Formula  Symmetry  Functional  Bulk modulus [GPa]
K2Ni2O3  I213, no. 199  r2SCAN+U  37